Crystal & Case & Functional & Remark & Quadrupole interaction constant C_Q of the ⁷¹Ga nucleus [MHz] \\
\hline
InGaZnO4 in the amorphous state & Ga atom (bonded to 4 O; 3.34 Å from the defect) at an O vacancy holding two H (charge 0; as two H on metals; the missing O was bonded to 2 In and 1 Zn; nearest metals In at 2.0 Å, In at 2.4 Å, Zn at 3.2 Å, Ga at 3.3 Å and Ga at 3.6 Å) & HSE06 on r2SCAN geometries & such values missed their lab check; a learned potential made the glass & 24.5 \\